First-principles data

Formula, Space group, Functional, Plasma frequency ω_p [eV], r.m.s. Fermi speed [×10⁵ m/s], Resistivity–mean free path product (ρλ) [×10⁻¹⁶ Ω m²], Lowest Drude plasma frequency [eV], Largest intraband plasma frequency [eV], Resistivity–mean free path product along the best axis [×10⁻¹⁶ Ω m²]
Sn3As4, C2/m, r²SCAN+rVV10, 4.51, 8.13, 21.1, 2.05, 5.80, 12.9
orthorhombic Ba₂Mg₃Zn₆, Cmmm, DFT-r2SCAN, 4.21, 5.52, 16.9, 3.70, 4.76, 12.1
monoclinic Y₆PdP₂Se₃, C2/m, DFT-r2SCAN, 2.58, 3.59, 28.7, 2.13, 2.96, 24.4
LaRhSn, P-62m, DFT-r2SCAN, 2.71, 2.66, 20.7, 2.59, 2.92, 17.5
monoclinic Au₄SnSb, C2/m, DFT-r2SCAN, 7.74, 11.4, 9.71, 7.09, 8.07, 9.04
La4Ga, P-421c, DFT-r2SCAN, 1.76, 1.97, 33.7, 1.71, 1.86, 30.6
rhombohedral Sn₂BiSb₂, R-3m, r²SCAN+rVV10, 7.91, 12.7, 10.6, 7.57, 8.56, 9.40
La2MgAlO6, R-3, DFT-r2SCAN, 1.67, 1.82, 34.6, 1.33, 2.19, 21.1
NbPt2Cu, I4/mmm, DFT-r2SCAN, 3.12, 3.71, 21.1, 3.01, 3.34, 17.4
tetragonal Ba₂CuZn₃Ge₄, P-4m2, DFT-r2SCAN, 3.78, 6.45, 23.9, 3.00, 4.12, 19.9
orthorhombic BaPdSb₂, Cmcm, r²SCAN+rVV10, 3.53, 6.86, 28.5, 2.10, 4.39, 19.5
orthorhombic MgCu₅In₇, Imm2, DFT-r2SCAN, 5.61, 8.96, 14.8, 5.20, 6.03, 13.1